First-principles data

Compound  Space group  Functional  Result
Na2CuAlAs2  Ibam  r2SCAN meta-GGA  hole effective mass along the c axis 0.22 m_e; mh* (∥ a) 0.43 m_e; hole mass along the b-axis 3.4 m_e
C₇H₈N₂O  C2/c  r2SCAN+rVV10  electron occupation of the 2p subshell per nitrogen atom 3.7; centre of gravity of the occupied N 2p states with respect to the top of the valence band -4.80 eV